Formula	Symmetry	Case	Method	Remark	Result
Cd₅Y	Cmmm	-	vdW-DF2	-	density of states within about 0.4 eV of the Fermi level 0.485 states/eV per atom
Ca₆Mg₂CN	P4/mmm	1:1 superlattice	DFT-r2SCAN	-	density of states within about 0.4 eV of the Fermi level 0.800 states/eV per atom
Ti₂Mn	I4/mmm	-	WC	-	density of states within about 0.4 eV of the Fermi level 1.377 states/eV per atom
PtAuAl	Cmmm	1:1 superlattice	DFT-HSE06	-	density of states within about 0.4 eV of the Fermi level 0.241 states/eV per atom; shear modulus (Hill average) 39.12 GPa; Young's modulus (Hill average) 109.0 GPa; Poisson's ratio (Hill average) 0.392; longitudinal speed of sound in a polycrystal 3.841 km/s; transverse speed of sound in a polycrystal 1.617 km/s
Hf₂CoSb	P2₁/m	-	DFT-HSE06	-	density of states within about 0.4 eV of the Fermi level 0.414 states/eV per atom
Nb₃Zn	Pm3̄n	-	DFT-PBEsol	-	density of states within about 0.4 eV of the Fermi level 1.270 states/eV per atom
NbTaCo₃Ag	R3m	-	DFT-PBEsol	-	density of states within about 0.4 eV of the Fermi level 1.432 states/eV per atom; highest zone-centre vibration of the computed cell 383.7 cm⁻¹
W₂B₃	Cmcm	-	DFT-PBEsol	-	density of states within about 0.4 eV of the Fermi level 0.389 states/eV per atom
Mo₄IrRhCo₂	P4/nmm	2:2 superlattice	DFT-PBEsol	-	density of states within about 0.4 eV of the Fermi level 0.717 states/eV per atom; shear modulus (Hill average) 143.8 GPa; Young's modulus (Hill average) 371.9 GPa; Poisson's ratio (Hill average) 0.293; longitudinal speed of sound in a polycrystal 6.328 km/s; transverse speed of sound in a polycrystal 3.426 km/s
ordered Sr₀.₅Ca₀.₅NiSnGe₂	Amm2	1:1 superlattice	SCAN	-	density of states within about 0.4 eV of the Fermi level 0.353 states/eV per atom
CaMgLa₂Ga₈	P4̄m2	2:2 superlattice	TM	-	density of states within about 0.4 eV of the Fermi level 0.535 states/eV per atom
hexagonal close-packed Nb	-	-	DFT-r2SCAN	-	density of states within about 0.4 eV of the Fermi level 1.297 states/eV per atom
Y2Hf4C3N3	P2/m	1 + 1 superlattice	DFT-r2SCAN	-	density of states within about 0.4 eV of the Fermi level 0.149 states/eV per atom
WRh₂Cu	I4/mmm	-	TASK	-	density of states within about 0.4 eV of the Fermi level 0.421 states/eV per atom
Ti4WRu3	P4/mmm	-	DFT-r2SCAN	-	density of states within about 0.4 eV of the Fermi level 0.506 states/eV per atom
MgLa₂C₂	I4/mmm	-	rMGGAC	-	density of states within about 0.4 eV of the Fermi level 0.593 states/eV per atom
MnCu₄ZnIn₂	P4/mmm	-	AM05	-	density of states within about 0.4 eV of the Fermi level 0.367 states/eV per atom; spin polarisation near the Fermi level -23.26 %; largest spin moment on one atom 3.398 μB
CrWB₈	Pmn2₁	2:2 superlattice	DFT-HSE06	-	density of states within about 0.4 eV of the Fermi level 0.084 states/eV per atom
Y2GaSn2	Immm	-	DFT-HSE06	-	density of states within about 0.4 eV of the Fermi level 0.416 states/eV per atom
CaCoSi	P4/nmm	-	DFT-r2SCAN	-	density of states within about 0.4 eV of the Fermi level 0.540 states/eV per atom
TaAg	Cmme	-	SCAN	-	density of states within about 0.4 eV of the Fermi level 0.667 states/eV per atom
AmI₃	P6₃/m	-	DFT-PBEsol	doubtful	density of states within about 0.4 eV of the Fermi level 1.609 states/eV per atom; spin polarisation near the Fermi level 93.34 %
TaSeS	R3m	2 + 2 superlattice	r2SCAN+rVV10	-	density of states within about 0.4 eV of the Fermi level 0.477 states/eV per atom
TiCuAu	P6/mmm	1 + 1 superlattice	DFT-PBEsol	-	density of states within about 0.4 eV of the Fermi level 0.724 states/eV per atom
Ti4Zn2ON	C2/m	2 + 2 superlattice	DFT-PBEsol	-	density of states within about 0.4 eV of the Fermi level 0.597 states/eV per atom
PdPtZn₂O₄	R3̄m	1:1 superlattice	DFT (LDA)	-	density of states within about 0.4 eV of the Fermi level 0.617 states/eV per atom
Y₂PdAg	Fm3̄m	-	DFT-PBEsol	-	density of states within about 0.4 eV of the Fermi level 0.721 states/eV per atom
NbMoW6	Pmmm	1 + 1 superlattice	MS0	-	density of states within about 0.4 eV of the Fermi level 0.442 states/eV per atom
BaPtGaSn₂	I4mm	-	r2SCAN+SOC	-	density of states within about 0.4 eV of the Fermi level 0.358 states/eV per atom
Ba₂MgZnN	P4/mmm	-	revTPSS	-	density of states within about 0.4 eV of the Fermi level 0.670 states/eV per atom
CoRuCuAl₂	P4mm	1:1 superlattice	r2SCAN+rVV10	-	density of states within about 0.4 eV of the Fermi level 0.703 states/eV per atom
RuCoCuGa	P4mm	-	DFT-HSE06	-	density of states within about 0.4 eV of the Fermi level 0.346 states/eV per atom; spin polarisation near the Fermi level -26.89 %; largest spin moment on one atom 1.871 μB